Calculated properties

r2SCAN meta-GGA run on B4BaLa2O12Th (P-1), (110) slab finished: surface energy per unit area = 0.73 J/m²
r2SCAN meta-GGA run on Mn3FeSi4 (manganese iron silicide) (R3), (0001) slab finished: surface energy per unit area = 2.06 J/m²
r2SCAN+rVV10 run on InO6Sb3 (Ia-3), (211) slab (remark: perhaps lowered by a distortion) finished: surface energy per unit area = 0.03 J/m²
r2SCAN meta-GGA run on Ga2Se5 (P21212), (100) surface (remark: perhaps lowered by a distortion) finished: surface energy per unit area = 0.20 J/m²